Simulation summary

rVV10 predicts that a neutral nickel-on-uranium antisite defect (NiU) in UNi₂Al₃ (space group Cmmm) (36 atoms per supercell) has a D(E) averaged from about 0.4 eV below to about 0.4 eV above EF of 0.970 states/eV per atom, a spin polarization P close to the Fermi level of 8.92 %, a M_tot per cell of 1.658 μB and a maximum local spin moment of 1.734 μB.
SOGGA gives NbAu₂Zn₃ (space group P4/mmm) a D(E) averaged from about 0.2 eV below to about 0.2 eV above EF of 0.412 states/eV per atom.